First-principles data

| Crystal | Case | Functional | Remark | Thermochemical onset at 0 K [eV] |
|---|---|---|---|---|
| the gas-phase dissociative electron attachment e⁻ + CF3COMe → CF3C(O)CH2 + H⁻ | parent molecule: 1,1,1-trifluoroacetone | CCSD(T)//ωB97X-D3(BJ) | not checked against measurements | 3.38 |
| the gas-phase dissociative electron attachment e⁻ + TaCl4(dmae) → TaCl3(dmae)⁻ + Cl | dmae: 2-dimethylaminoethoxo | ωB97M-V//ωB97X-D3(BJ) | not checked against measurements | 2.78 |
| gas-phase dissociative ionization e⁻ + NEt2 → CH3CH2NCH2⁺ + CH3 + 2 e⁻ | parent molecule: diethylaminyl radical | B2GP-PLYP-D3(BJ)//ωB97X-D3(BJ) | not checked against measurements | 9.78 |
| the gas-phase dissociative ionization e⁻ + SiH3(NMe2) → SiH2(NMe2) + H⁺ + 2 e⁻ | - | CCSD(T)//ωB97X-D3(BJ) | not checked against measurements | 17.39 |
| the gas-phase dissociative ionization e⁻ + Mo(O)Me → MoMe⁺ + O + 2 e⁻ | - | PBE0-D3(BJ)//ωB97X-D3(BJ) | not checked against measurements | 13.15 |
| gas-phase dissociative ionization e⁻ + GeMe(NH2)3 → GeMe(NH2)2 + NH2⁺ + 2 e⁻ | - | PBE0-D3(BJ)//ωB97X-D3(BJ) | not checked against measurements | 14.70 |
| electron-impact fragmentation of SnF2I gas into the cation SnF2⁺ and the atomic anion I⁻ | - | B2GP-PLYP-D3(BJ)//ωB97X-D3(BJ) | not checked against measurements | 8.74 |
| gas-phase dissociative electron attachment e⁻ + GeMeF2 → GeF2⁻ + CH3 | - | PBE0-D3(BJ)//ωB97X-D3(BJ) | not checked against measurements | 0.26 |